B4 Hf5 N1 in R$\bar{3}$m
functional: MACE-MPA-0 (machine-learned potential)
lowest optical-branch frequency at the BZ center (negative for an imaginary mode): 60.64 cm^-1

Mo3 Ni1 in Pm$\bar{3}$m
functional: DFT (PBE)
lowest optical-branch frequency at the BZ center (negative for an imaginary mode): 180.7 cm^-1

InSe, sheet, +3% biaxial strain in its plane
functional: r2SCAN meta-GGA
lowest optical-branch frequency at the BZ center (negative for an imaginary mode): 67.79 cm^-1

CsBiO2 in R-3m
functional: MACE-MPA-0 (machine-learned potential)
lowest optical-branch frequency at the BZ center (negative for an imaginary mode): -95.61 cm^-1